Computed values

O vacancy with added NH near the a-HfO2/a-InGa3Zn2O8 interface, 0.7 Å into the a-InGa3Zn2O8 from interface 1 / DFT (r2SCAN) (remark: one site in one model; includes a wider rearrangement of the stack; the passivant doesn't stay bonded at the defect; not checked against measurements) / BE relative to a free NH radical (positive = bound), charge state +1 initial and final: 3.44 eV
O vacancy with added NH near the a-Al2O3/a-In3GaZn2O8 interface, 0.4 Å into the a-Al2O3 from interface 1 / DFT (r2SCAN) (remark: one site in one model; a lower structure may be missing; not checked against measurements) / E_bind(NH) (relative to the isolated radical, Fermi energy at the VBM of amorphous In3GaZn2O8, positive if exothermic): 0.19 eV / energy gained on binding a free NH radical with the Fermi energy at midgap in amorphous In3GaZn2O8: 1.37 eV / energy needed to detach the bound NH as a free radical when the Fermi level lies at the conduction band minimum (CBM) of amorphous In3GaZn2O8: 2.55 eV